First-principles data

With PBE, we obtain for rhombohedral Li4AsCl (R-3m) a ΔEf of -0.97 eV atom⁻¹. Calculations on hexagonal BN (P-6m2) with MACE-MPA-0 (machine-learned potential) (remark: doubtful: it includes the strain energy of another functional's geometry) yield a ΔEf of -1.34 eV atom⁻¹. In experiments on BN (hexagonal (graphite-like), P63/mmc), the formation enthalpy is -254 kJ/mol, or -1.32 eV/atom. Calculations on rhombohedral Pd3Au3Sn2 (R-3m) with PET-OMat-S (machine-learned potential) yield a ΔEf of -0.26 eV atom⁻¹. With PBE, we obtain for monoclinic CdMnTe2 (C2/m) a ΔEf of -0.17 eV atom⁻¹. With PBE+D3(BJ), we obtain for rhombohedral BiAsSTe2 (R3m) a ΔEf of -0.11 eV atom⁻¹. Calculations on SrFe2PbO6 (P4/mmm) with PBE yield a ΔEf of -1.57 eV atom⁻¹. Calculations on hexagonal CdZn (P-6m2) with PW91 yield a ΔEf of 0.09 eV atom⁻¹. Calculations on HfSe2 (Pca21) with PBE+D3(BJ) yield a ΔEf of -1.18 eV atom⁻¹.